First-principles data

When solid Ru(C6H8)(C6H6) (C6H8 has SMILES C1=CCCC=C1) (P212121 molecular crystal, primitive cell of 4 formula units) is calculated with r2SCAN-D4//rev-vdW-DF2 (remark: the same calculation in rev-vdW-DF2 missed its lab check on differences between like compounds; melting and decomposition are ignored; this method overstates metal-organics' vapor pressures, on average over tenfold; a very soft mode may overstate the entropy and pressure), the base-10 logarithm of the vapor pressure in Pa at 25 °C is 0.8, the base-10 logarithm of the vapor pressure in Pa at 50 °C is 1.9, the base-10 logarithm of the vapor pressure in Pa at 100 °C is 3.8, the base-10 logarithm of the vapor pressure in Pa at 150 °C is 5.2 and the subl. temp. (VP = 1 mmHg) is 328 K. When Fe(CO)5(s) (molecular solid crystallizing in C2/c, primitive cell containing 2 formula units) is calculated with rev-vdW-DF2 (remark: this method missed its lab check on differences between like compounds; melting and decomposition are ignored; this method overstates metal-organics' vapor pressures, on average over tenfold; this functional's sublimation energies depend on the pseudopotentials), the base-10 logarithm of the vapor pressure in Pa at -100 °C is -1.0, the base-10 logarithm of the vapor pressure in Pa at -50 °C is 2.5, the base-10 logarithm of the vapor pressure in Pa at 0 °C is 4.7, the base-10 logarithm of the vapor pressure in Pa at 25 °C is 5.5 and the subl. temp. (VP = 1 mmHg) is 216 K. When IrF6(s) (molecular solid crystallizing in Pnma with 4 formula units in the primitive cell) is calculated with PBE0-D4//rev-vdW-DF2 (remark: the same calculation in rev-vdW-DF2 missed its lab check on differences between like compounds; melting and decomposition are ignored), the base-10 logarithm of the vapor pressure in Pa at -150 °C is -1.4, the base-10 logarithm of the vapor pressure in Pa at -100 °C is 2.8, the base-10 logarithm of the vapor pressure in Pa at -50 °C is 5.1, the base-10 logarithm of the vapor pressure in Pa at 25 °C is 7.1 and the subl. temp. (VP = 1 mmHg) is 162 K. We ran r2SCAN+rVV10//rev-vdW-DF2 on solid Ga(BH4)(Me)2 (P212121 molecular crystal, primitive cell of 4 formula units) (remark: the same calculation in rev-vdW-DF2 missed its lab check on differences between like compounds; melting and decomposition are ignored) and found that its base-10 logarithm of the vapor pressure in Pa at -75 °C is -1.1, its base-10 logarithm of the vapor pressure in Pa at -25 °C is 2.1, its base-10 logarithm of the vapor pressure in Pa at 25 °C is 4.3 and its subl. temp. (VP = 1 mmHg) is 248 K. When solid Y(C5HMe4)3 (C5HMe4 has SMILES Cc1c(C)c(C)[cH-]c1C) (molecular solid crystallizing in R-3, primitive cell containing 2 formula units) is calculated with rev-vdW-DF2 (remark: this method missed its lab check on differences between like compounds; melting and decomposition are ignored; this method overstates metal-organics' vapor pressures, on average over tenfold; this functional's sublimation energies depend on the pseudopotentials), the base-10 logarithm of the vapor pressure in Pa at 25 °C is -8.7, the base-10 logarithm of the vapor pressure in Pa at 200 °C is 0.9, the base-10 logarithm of the vapor pressure in Pa at 250 °C is 2.4, the base-10 logarithm of the vapor pressure in Pa at 300 °C is 3.6 and the subl. temp. (VP = 1 mmHg) is 514 K. When solid C6H20N4Si (SMILES CN(C)N[Si](C)(C)NN(C)C) (molecular solid crystallizing in P-1, primitive cell containing 2 formula units) is calculated with rev-vdW-DF2 (remark: this method missed its lab check on differences between like compounds; melting and decomposition are ignored; a very soft mode may overstate the entropy and pressure; this functional's sublimation energies depend on the pseudopotentials), the base-10 logarithm of the vapor pressure in Pa at -25 °C is -0.4, the base-10 logarithm of the vapor pressure in Pa at 25 °C is 2.6, the base-10 logarithm of the vapor pressure in Pa at 75 °C is 4.8 and the subl. temp. (VP = 1 mmHg) is 288 K. We ran PBE0-D4//rev-vdW-DF2 on solid Mo(C5H4tBu)2Cl2 (molecular crystal, space group P21) (remark: the same calculation in rev-vdW-DF2 missed its lab check on differences between like compounds; melting and decomposition are ignored; this method overstates metal-organics' vapor pressures, on average over tenfold) and found that its base-10 logarithm of the vapor pressure in Pa at 25 °C is -7.8, its base-10 logarithm of the vapor pressure in Pa at 225 °C is 2.1, its base-10 logarithm of the vapor pressure in Pa at 275 °C is 3.4, its base-10 logarithm of the vapor pressure in Pa at 325 °C is 4.5 and its subl. temp. (VP = 1 mmHg) is 500 K. When solid Al(iPr-amd)3 (molecular crystal, space group R3, 1 formula unit per primitive cell, hypothetical packing copied from the In analogue, an ordered model of a disordered crystal) is calculated with rev-vdW-DF2 (remark: this method missed its lab check on differences between like compounds; melting and decomposition are ignored; this method overstates metal-organics' vapor pressures, on average over tenfold; this functional's sublimation energies depend on the pseudopotentials), the base-10 logarithm of the vapor pressure in Pa at 25 °C is -6.5, the base-10 logarithm of the vapor pressure in Pa at 125 °C is -0.2, the base-10 logarithm of the vapor pressure in Pa at 175 °C is 1.9, the base-10 logarithm of the vapor pressure in Pa at 225 °C is 3.5 and the subl. temp. (VP = 1 mmHg) is 455 K. We ran r2SCAN-D4//rev-vdW-DF2 on solid Ti2(C4H10Se2)Cl8 (C4H10Se2 has SMILES CC[Se][Se]CC) (P3121 molecular crystal, primitive cell of 3 formula units) (remark: the same calculation in rev-vdW-DF2 missed its lab check on differences between like compounds; melting and decomposition are ignored; this method overstates metal-organics' vapor pressures, on average over tenfold) and found that its base-10 logarithm of the vapor pressure in Pa at 25 °C is -3.6, its base-10 logarithm of the vapor pressure in Pa at 175 °C is 3.0, its base-10 logarithm of the vapor pressure in Pa at 225 °C is 4.3, its base-10 logarithm of the vapor pressure in Pa at 275 °C is 5.4 and its subl. temp. (VP = 1 mmHg) is 419 K. When solid Al2(NHtBu)2Cl4 (molecular crystal, space group P21/c, Z = 2 in the primitive cell, hypothetical structure based on the Ga analogue) is calculated with PBE0-D4//rev-vdW-DF2 (remark: the same calculation in rev-vdW-DF2 missed its lab check on differences between like compounds; melting and decomposition are ignored; this method overstates metal-organics' vapor pressures, on average over tenfold; a very soft mode may overstate the entropy and pressure), the base-10 logarithm of the vapor pressure in Pa at 25 °C is -1.1, the base-10 logarithm of the vapor pressure in Pa at 100 °C is 2.5, the base-10 logarithm of the vapor pressure in Pa at 150 °C is 4.1, the base-10 logarithm of the vapor pressure in Pa at 200 °C is 5.4 and the subl. temp. (VP = 1 mmHg) is 365 K. When solid C6H18Ge2S (SMILES [CH3][Ge]([CH3])([CH3])[S][Ge]([CH3])([CH3])[CH3]) (molecular crystal, space group C2/c, Z = 2 in the primitive cell, hypothetical structure based on the Si analogue) is calculated with r2SCAN+rVV10//rev-vdW-DF2 (remark: the same calculation in rev-vdW-DF2 missed its lab check on differences between like compounds; melting and decomposition are ignored), the base-10 logarithm of the vapor pressure in Pa at -25 °C is 0.2, the base-10 logarithm of the vapor pressure in Pa at 25 °C is 2.8, the base-10 logarithm of the vapor pressure in Pa at 75 °C is 4.7 and the subl. temp. (VP = 1 mmHg) is 283 K. We ran PBE0-D4//rev-vdW-DF2 on SiBr4(s) (molecular crystal, space group Pa-3, 8 formula units per primitive cell) (remark: the same calculation in rev-vdW-DF2 missed its lab check on differences between like compounds; melting and decomposition are ignored) and found that its base-10 logarithm of the vapor pressure in Pa at -50 °C is -2.0, its base-10 logarithm of the vapor pressure in Pa at 0 °C is 0.9, its base-10 logarithm of the vapor pressure in Pa at 25 °C is 1.9, its base-10 logarithm of the vapor pressure in Pa at 50 °C is 2.8 and its subl. temp. (VP = 1 mmHg) is 304 K. We ran rev-vdW-DF2 on solid Al2(C4H10NO)2(Me)4 (C4H10NO has SMILES CNCCC[O-]) (molecular solid crystallizing in P21/c, primitive cell containing 2 formula units) (remark: this method missed its lab check on differences between like compounds; melting and decomposition are ignored; this method overstates metal-organics' vapor pressures, on average over tenfold; this functional's sublimation energies depend on the pseudopotentials) and found that its base-10 logarithm of the vapor pressure in Pa at 25 °C is -4.2, its base-10 logarithm of the vapor pressure in Pa at 100 °C is -0.1, its base-10 logarithm of the vapor pressure in Pa at 150 °C is 1.9, its base-10 logarithm of the vapor pressure in Pa at 200 °C is 3.4 and its subl. temp. (VP = 1 mmHg) is 431 K. When solid Cu(C15H21N2)2 (C15H21N2 has SMILES CN=C(C=C(C)[N-]CC(C)C)c1ccccc1) (molecular crystal, space group C2/c, 2 formula units per primitive cell) is calculated with rev-vdW-DF2 (remark: this method missed its lab check on differences between like compounds; melting and decomposition are ignored; this method overstates metal-organics' vapor pressures, on average over tenfold; this functional's sublimation energies depend on the pseudopotentials), the base-10 logarithm of the vapor pressure in Pa at 25 °C is -8.5, the base-10 logarithm of the vapor pressure in Pa at 150 °C is 0.4, the base-10 logarithm of the vapor pressure in Pa at 200 °C is 2.6, the base-10 logarithm of the vapor pressure in Pa at 250 °C is 4.4 and the subl. temp. (VP = 1 mmHg) is 462 K. We ran r2SCAN-D4//rev-vdW-DF2 on solid Co(C7H10N2)2(C8H5F3NO)2 (C7H10N2 has SMILES CN(C)c1ccncc1, C8H5F3NO has SMILES [O-]C(=Cc1ccccn1)C(F)(F)F) (molecular solid crystallizing in P-1, primitive cell containing 1 formula unit) (remark: the same calculation in rev-vdW-DF2 missed its lab check on differences between like compounds; melting and decomposition are ignored; this method overstates metal-organics' vapor pressures, on average over tenfold; a free molecule has an imaginary mode; a very soft mode may overstate the entropy and pressure) and found that its base-10 logarithm of the vapor pressure in Pa at 25 °C is -15.4, its base-10 logarithm of the vapor pressure in Pa at 275 °C is 1.5, its base-10 logarithm of the vapor pressure in Pa at 325 °C is 3.1, its base-10 logarithm of the vapor pressure in Pa at 375 °C is 4.5 and its subl. temp. (VP = 1 mmHg) is 567 K. We ran rev-vdW-DF2 on solid Mo2(O2CCF3)4 (molecular crystal, space group P-1, 1 formula unit per primitive cell) (remark: this method missed its lab check on differences between like compounds; melting and decomposition are ignored; this method overstates metal-organics' vapor pressures, on average over tenfold; a very soft mode may overstate the entropy and pressure; this functional's sublimation energies depend on the pseudopotentials) and found that its base-10 logarithm of the vapor pressure in Pa at 25 °C is -1.6, its base-10 logarithm of the vapor pressure in Pa at 50 °C is 0.0, its base-10 logarithm of the vapor pressure in Pa at 100 °C is 2.6, its base-10 logarithm of the vapor pressure in Pa at 150 °C is 4.5 and its subl. temp. (VP = 1 mmHg) is 363 K.